Calculated properties

mono-F diamond(100)-(2×1), one F per dimer atom, etch step (*C)2(*CF)CF + F(g) → (*C)2CF2 + *CF• (F• breaking the C-C dimer bond), 1.01 nm² supercell by r2SCAN+rVV10 => atomic charge of the reacting F atom at the transition state from Bader analysis -0.44 e